First-principles data

amorphous Ga2O3, Ga atom (bonded to 5 O at 1.86 to 2.09 Å), defect-free, quenched sample 6 by r2SCAN (remark: such values missed their lab check; a learned potential made the glass) -> ⁷¹Ga QCC (C_Q) -25.1 MHz, asymmetry parameter η of the electric field gradient tensor 0.60
amorphous InGaZnO4, Ga atom (bonded to 4 O; 2.92 Å from the defect) at an O vacancy (charge +2; the missing O was bonded to 2 Ga and 1 Zn; nearest metals Zn at 2.1 Å, Ga at 2.4 Å, Zn at 2.9 Å, Ga at 2.9 Å and In at 3.1 Å) by HSE06 on r2SCAN geometries (remark: such values missed their lab check; a learned potential made the glass) -> ⁷¹Ga QCC (C_Q) 19.1 MHz
amorphous In-Ga-Zn oxide (In:Ga:Zn = 2:3:1), Ga atom (bonded to 4 O; 3.84 Å from the defect) at an O vacancy holding one H (charge -1; as H on metal; the missing O was bonded to 1 In and 2 Ga; nearest metals In at 1.8 Å, Ga at 1.8 Å, Ga at 2.4 Å, Zn at 2.8 Å and In at 2.9 Å) by LAK on r2SCAN geometries (remark: such values missed their lab check; a learned potential made the glass; metals trap two of the electrons, and in HSE06 such forms are almost never as stable as charge +1) -> ⁷¹Ga QCC (C_Q) 9.2 MHz
amorphous Ga-Zn-O with Ga:Zn = 2:1, Ga atom (bonded to 5 O at 1.88 to 2.03 Å), pristine, quenched model 3 by r2SCAN (remark: such values missed their lab check; a learned potential made the glass; the sign means little, as η is near 1) -> ⁷¹Ga QCC (C_Q) -13.5 MHz, asymmetry parameter η of the electric field gradient tensor 0.92
amorphous In-Ga oxide (In:Ga = 1:2), Ga atom (bonded to 4 O; 2.40 Å from the defect) at interstitial H (charge -1; as a hydroxyl; nearest metals Ga at 2.4 Å, Ga at 2.4 Å, Ga at 2.5 Å, Ga at 2.7 Å and In at 2.9 Å) by r2SCAN (remark: such values missed their lab check; a learned potential made the glass; metals trap two of the electrons, and in HSE06 such forms are almost never as stable as charge +1; includes a lasting rearrangement of the glass; the sign means little, as η is near 1) -> ⁷¹Ga QCC (C_Q) -13.3 MHz, asymmetry parameter η of the electric field gradient tensor 0.91
amorphous In-Ga-Zn oxide (In:Ga:Zn = 1:4:1), Ga atom (bonded to 5 O; 3.40 Å from the defect) at an O vacancy holding two H (charge 0; as two H on metals; the missing O was bonded to 3 Ga and 1 Zn; nearest metals Ga at 1.7 Å, Ga at 2.0 Å, Ga at 2.4 Å, Zn at 2.7 Å and Ga at 3.5 Å) by r2SCAN (remark: such values missed their lab check; a learned potential made the glass) -> ⁷¹Ga QCC (C_Q) 19.2 MHz, asymmetry parameter η of the electric field gradient tensor 0.79
amorphous indium gallium zinc oxide with an atomic ratio of In:Ga:Zn = 1:2:1, Ga atom (bonded to 4 O; 2.41 Å from the defect) at interstitial H (charge -1; as a hydroxyl; nearest metals Ga at 2.3 Å, Ga at 2.4 Å, In at 2.5 Å, Ga at 2.6 Å and In at 2.9 Å) by LAK on r2SCAN geometries (remark: such values missed their lab check; a learned potential made the glass; metals trap two of the electrons, and in HSE06 such forms are almost never as stable as charge +1; includes a lasting rearrangement of the glass) -> ⁷¹Ga QCC (C_Q) -15.8 MHz
amorphous indium gallium zinc oxide with an atomic ratio of In:Ga:Zn = 5:1:6, Ga atom (bonded to 4 O; 3.55 Å from the defect) at interstitial H (charge +1; as a hydroxyl; nearest metals In at 2.4 Å, Zn at 2.5 Å, In at 2.6 Å, In at 2.7 Å and In at 3.0 Å) by HSE06 on r2SCAN geometries (remark: such values missed their lab check; a learned potential made the glass; the sign means little, as η is near 1) -> ⁷¹Ga QCC (C_Q) 15.8 MHz
amorphous indium gallium zinc oxide with an atomic ratio of In:Ga:Zn = 1:3:2, Ga atom (bonded to 6 O; to 5 O without the defect; 2.44 Å from the defect) at interstitial H (charge -1; as a hydroxyl; nearest metals Zn at 2.4 Å, Ga at 2.4 Å, In at 2.7 Å, Zn at 2.8 Å and Zn at 2.8 Å) by LAK on r2SCAN geometries (remark: such values missed their lab check; a learned potential made the glass; metals trap two of the electrons, and in HSE06 such forms are almost never as stable as charge +1; the sign means little, as η is near 1) -> ⁷¹Ga QCC (C_Q) 15.7 MHz
amorphous indium gallium zinc oxide with an atomic ratio of In:Ga:Zn = 3:1:1, Ga atom (bonded to 4 O; 3.40 Å from the defect) at an O vacancy holding two H (charge 0; as two H on metals; the missing O was bonded to 2 In and 1 Ga; nearest metals In at 1.8 Å, Ga at 2.0 Å, In at 2.9 Å, Zn at 3.1 Å and In at 3.3 Å) by HSE06 on r2SCAN geometries (remark: such values missed their lab check; a learned potential made the glass; includes a lasting rearrangement of the glass) -> ⁷¹Ga QCC (C_Q) -17.5 MHz
amorphous Ga-Zn-O with Ga:Zn = 5:1, Ga atom (with a share of the trapped electrons; neighbours O at 1.90, 1.90 and 2.05 Å; nearest metal Ga at 2.55 Å; 1.69 Å from the defect) at an O vacancy (charge 0; the missing O was bonded to 3 Ga; nearest metals Ga at 1.5 Å, Ga at 1.7 Å, Ga at 2.9 Å, Ga at 3.0 Å and Zn at 3.5 Å) by LAK on r2SCAN geometries (remark: such values missed their lab check; a learned potential made the glass) -> ⁷¹Ga QCC (C_Q) 26.4 MHz, asymmetry parameter η of the electric field gradient tensor 0.88
amorphous Ga-Zn-O with Ga:Zn = 1:2, Ga atom (bonded to 4 O; 2.90 Å from the defect) at an O vacancy (charge +2; the missing O was bonded to 1 Ga and 2 Zn; nearest metals Zn at 2.3 Å, Zn at 2.6 Å, Ga at 2.9 Å, Zn at 3.1 Å and Zn at 3.1 Å) by r2SCAN (remark: such values missed their lab check; a learned potential made the glass) -> ⁷¹Ga QCC (C_Q) 26.9 MHz, asymmetry parameter η of the electric field gradient tensor 0.34
amorphous Ga-Zn-O with Ga:Zn = 1:1, Ga atom (bonded to 4 O; 3.46 Å from the defect) at interstitial H (charge +1; as a hydroxyl; nearest metals Ga at 2.3 Å, Zn at 2.4 Å, Zn at 2.5 Å, Ga at 2.7 Å and Ga at 2.8 Å) by LAK on r2SCAN geometries (remark: such values missed their lab check; a learned potential made the glass) -> ⁷¹Ga QCC (C_Q) 36.2 MHz
amorphous In-Ga-O with In:Ga = 2:1, Ga atom (bonded to 5 O at 1.83 to 2.06 Å), pristine, quenched model 6 by HSE06 on r2SCAN geometries (remark: such values missed their lab check; a learned potential made the glass) -> ⁷¹Ga QCC (C_Q) -16.4 MHz
amorphous In-Ga-O with In:Ga = 1:5, Ga atom (bonded to 4 O at 1.83 to 1.92 Å), pristine, quenched model 7 by HSE06 on r2SCAN geometries (remark: such values missed their lab check; a learned potential made the glass) -> ⁷¹Ga QCC (C_Q) 20.4 MHz
amorphous indium gallium zinc oxide with an atomic ratio of In:Ga:Zn = 1:3:6, Ga atom (bonded to 5 O; to 4 O without the defect; 2.35 Å from the defect) at an O vacancy (charge +2; the missing O was bonded to 1 Ga and 3 Zn; nearest metals Zn at 1.7 Å, Ga at 2.3 Å, Ga at 2.6 Å, Zn at 2.8 Å and Zn at 2.8 Å) by r2SCAN (remark: such values missed their lab check; a learned potential made the glass; includes a lasting rearrangement of the glass) -> ⁷¹Ga QCC (C_Q) 32.7 MHz, asymmetry parameter η of the electric field gradient tensor 0.83
amorphous In-Ga-O with In:Ga = 1:1, Ga atom (bonded to 4 O; 3.45 Å from the defect) at an O vacancy holding one H (charge +1; as H on metal; the missing O was bonded to 2 In and 2 Ga; nearest metals Ga at 2.1 Å, In at 2.2 Å, Ga at 2.4 Å, In at 2.9 Å and In at 3.4 Å) by LAK on r2SCAN geometries (remark: such values missed their lab check; a learned potential made the glass; the structure isn't a minimum in HSE06) -> ⁷¹Ga QCC (C_Q) -20.3 MHz